Formula	Symmetry	Theory	Result
La3Ir2Zn	Pnma	r2SCAN meta-GGA	total DOS at the Fermi energy calculated with SOC 0.80 per eV per atom; SOC-corrected cohesive energy 4.95 eV/atom
La2Ir	No. 62	r2SCAN meta-GGA	⟨V_Bader⟩(La) 24.9 Å³; ⟨V_Bader⟩(Ir) 35.2 Å³
AgAl5Se8	No. 111	r2SCAN+rVV10	average net Bader charge per Ag atom 0.32 e; average net Bader charge per Al atom 2.21 e; average net Bader charge per Se atom -1.42 e
Sr2MgSn	Fm-3m	r2SCAN meta-GGA	intensity reflection coefficient at 450 nm 66 %; intensity reflection coefficient at 550 nm 54 %; intensity reflection coefficient at 633 nm 51 %; intensity reflection coefficient at 650 nm 51 %
La6Cu2C	No. 14	r2SCAN meta-GGA	lanthanum 5d occupation number per atom 2.2; occupied La 5d band centre relative to EF -1.36 eV; lanthanum 4f occupation number per atom 0.1; occupied La 4f band centre relative to EF -1.30 eV; copper 3d occupation number per atom 9.6; occupied Cu 3d band centre relative to EF -3.19 eV
NaAg2SeCl8	P2/m	r2SCAN+rVV10	conduction-band effective mass 7.00 m_e
Cu2Ag2AuZn2	C2/m	r2SCAN meta-GGA	elastic modulus c44 60.3 GPa; elastic modulus c55 27.5 GPa; elastic modulus c66 60.8 GPa; elastic modulus c15 -12.1 GPa; elastic modulus c25 1.9 GPa; elastic modulus c35 13.0 GPa
C8H18N2O4	No. 2	r2SCAN+rVV10	elastic modulus c45 0.1 GPa; elastic modulus c46 -0.4 GPa; elastic modulus c56 0.1 GPa